Formula; Space group; Functional; Average DOS within approximately ±0.2 eV of the Fermi level [states/eV per atom]
TiMo₅; #164; LDA (VWN); 0.538